Computed values

We ran PBEsol+DMFT on Nb replacing Sc (Nb_Sc) in Sc2MgSi2 (P4/mbm, No. 127) (1 in 12) and found that its largest paramagnetic-state d-shell local moment at long times is 0.139 μ_B and its largest instantaneous d-shell magnetic moment is 1.787 μ_B.

We ran DFT (PBEsol) on a neutral vacant Yb site (Va_Yb) in Ru2YbP2 (I4/mmm, No. 139) (25-atom cell, from the pure elements) and found that its formation enthalpy is 3.5 eV.

When SnCu2Cl6 (R-3, No. 148) is calculated with PET-OMat-S+D3(BJ) (machine-learned potential), the polycrystalline shear modulus in the Voigt-Reuss-Hill approximation is 12.53 GPa, the VRH Young's modulus is 31.28 GPa, the C11 is 49.50 GPa, the C12 is 16.00 GPa, the C13 is 7.14 GPa and the C33 is 32.91 GPa.

We ran DFT (PBEsol) on Mg2Hf3ZrIn2 (Fmmm) and found that its density of electronic states g(E) within roughly 0.4 eV on either side of the Fermi level is 0.812 states/eV per atom, its polycrystalline shear modulus in the Voigt-Reuss-Hill approximation is 44.59 GPa, its VRH Young's modulus is 115.1 GPa, its MgZr2In–MgHf2In mixing energy (P4/mmm endmembers as reference) is -1.310 meV atom⁻¹, its νH is 0.291 and its longitudinal sound velocity vl (polycrystalline) is 4.091 km/s.

We ran DFT (PBEsol) on Mn replacing Co (Mn_Co) in CoLaC2 (Cc, No. 9) (1 in 8) (remark: doubtful) and found that its energy of substitution is 0.7 eV.

We ran HSE06 hybrid DFT on Cu2SiTe3(010) surface (Fdd2, No. 43) (18.7 Å film) and found that its theoretical minimum direct band gap is 0.954 eV.

We ran HSE06 hybrid DFT on the (100) surface of KAuTe2 (P4/mbm) (16.1 Å film) and found that its electron affinity (EA) is 4.1 eV.

We ran mBEEF on a neutral Si vacancy (site 13 of 14) in SnGeSi14 (Cm) (48-atom cell, from the pure elements) (remark: doubtful: it includes the strain energy of another functional's geometry) and found that its formation enthalpy is 4.2 eV.

We ran DFT (PBEsol) on CoPuC2(010) surface (Amm2, No. 38) (6.7 Å film) (remark: doubtful) and found that its average distance from each atom to its closest neighbor is 1.795 angstrom, its z_max − z_min of the slab's atomic positions is 5.711 angstrom and its smallest interatomic separation is 1.354 angstrom.

When neutral B at an interstitial site (B_i) in RhHfAs (Pnma, No. 62) (24-atom cell, from the pure elements) is calculated with r2SCAN+D3(BJ), the formation enthalpy is 2.8 eV.

We ran r2SCAN meta-GGA on a (101) film of Hf3Zn2In (about 12 Å thick ({301} on the underlying tetragonal axes), with Cu for the outermost Zn) and found that its theoretical energy gap is 0.0 eV.

When In2Au3Ni4 (C2/m, No. 12) is calculated with r2SCAN meta-GGA, the ρ_calc is 13.14 g/cm3, the average distance from each atom to its closest neighbor is 2.639 angstrom, the lattice constant a is 8.024 angstrom, the cell parameter along the b axis is 4.107 angstrom, the c is 8.186 angstrom and the cell angle beta (conventional cell) is 98.69 degrees.

We ran HSE06+D3(BJ) on a neutral vacant Nb site (Va_Nb) in NbZrTe4 (C2/m, No. 12) (36-atom cell, from the pure elements) (remark: doubtful: it includes the strain energy of another functional's geometry) and found that its formation enthalpy is 3.0 eV.

When GaCoRuZr(110) surface (F-43m, No. 216) (8.6 Å film) is calculated with HSE06 hybrid DFT, the E_vac − EF is 4.0 eV.

When BaCuSO (Pmmm) is calculated with HSE06 hybrid DFT, the atomic volume is 20 A^3/atom.

When Co3GaC (Pm-3m) is calculated with r2SCAN meta-GGA, the lattice constant a is 3.695 angstrom.